Simulation summary

Compound & Space group & Theory & Remark & Energy of mixing from MoIr3Al2 and MoRu3Al2 in the P4/mmm structure [meV/atom] \\
\hline
Mo$_2$RuIr$_5$Al$_4$ & I4/mmm, tetragonal & HSE06 & doubtful & -18.00 \\